| Compound | Symmetry | Theory | Remark | Maximum on-site magnetic moment [Bohr magnetons] | μ_0M_s [T] | Absolute spin polarisation at the Fermi level [%] | Ferromagnetic stabilization energy relative to the lowest competing magnetic order [meV per magnetic atom] |
|---|---|---|---|---|---|---|---|
| Pd17Se2 (palladium selenide) | No. 38 | DFT-r2SCAN | the magnetic order is undecided | 0.46 | 0.17 | 59 | 0.0 |
| intermetallic MnNi3Al4 | No. 123 | DFT-r2SCAN | the magnetic order is undecided | 3.08 | 0.00 | 0.00 | -3 |